{"compound": "monoclinic HfO2", "space_group": "P21/c", "system": "interstitial Ir, charge 0, spin 1/2, about C1 symmetry, nucleus: Ir with 4 O at 2.07 to 2.47 Å and 4 Hf at 2.51 to 2.83 Å, part of the defect and with the most spin", "method": "PBEsol on HSE06 geometries", "remark": "this charge is never the stable one", "net spin on the atom (in its Voronoi cell) [electrons]": 0.498}